DFT results

Crystal & Case & Method & Remark & ⁵¹V quadrupolar coupling constant [MHz] \\
\hline
4H-CSi & vanadium at the Si position paired with a missing Si atom, 4H polytype, charge -2, spin 1/2, on the hexagonal site of Si and the quasi-cubic site of Si, about C1 symmetry, nucleus: V with 4 C at 1.77 to 2.08 Å, part of the defect, 4.38 Å from the atom with the most spin & DD-PBE0 on HSE06 geometries & not checked against measurements; the ground state is unsure & 8.66 \\